First-principles data

Q: What does DFT-r2SCAN give for Ni₅Pt₄Cu (space group No. 12)?
A: The Drude plasma frequency is 5.09 eV, the rms electron group velocity at EF is 3.77 ×10⁵ m/s, the product of electrical resistivity ρ and carrier mean free path λ is 9.31 ×10⁻¹⁶ Ω m², the plasma frequency along the direction where it is lowest is 4.68 eV, the highest plasma frequency ωp in any direction is 5.46 eV and the best-axis ρλ is 7.81 ×10⁻¹⁶ Ω m².

Q: What does r²SCAN+rVV10 give for BaAuSb (space group P-6m2)?
A: The Drude plasma frequency is 1.42 eV, the rms electron group velocity at EF is 4.30 ×10⁵ m/s, the product of electrical resistivity ρ and carrier mean free path λ is 157 ×10⁻¹⁶ Ω m², the plasma frequency along the direction where it is lowest is 0.69 eV, the highest plasma frequency ωp in any direction is 1.67 eV and the best-axis ρλ is 132 ×10⁻¹⁶ Ω m².

Task: estimate the DFT-r2SCAN result for TiW₃ (space group No. 123).
Answer: Drude plasma frequency 7.12 eV, rms electron group velocity at EF 6.03 ×10⁵ m/s, product of electrical resistivity ρ and carrier mean free path λ 6.46 ×10⁻¹⁶ Ω m², plasma frequency along the direction where it is lowest 7.10 eV, highest plasma frequency ωp in any direction 7.16 eV and best-axis ρλ 6.31 ×10⁻¹⁶ Ω m²

Task: estimate the DFT-r2SCAN result for Mg₂ZrPt₉ (space group No. 123).
Answer: Drude plasma frequency 4.62 eV, rms electron group velocity at EF 4.19 ×10⁵ m/s, product of electrical resistivity ρ and carrier mean free path λ 10.6 ×10⁻¹⁶ Ω m², plasma frequency along the direction where it is lowest 3.64 eV, highest plasma frequency ωp in any direction 5.05 eV and best-axis ρλ 8.96 ×10⁻¹⁶ Ω m²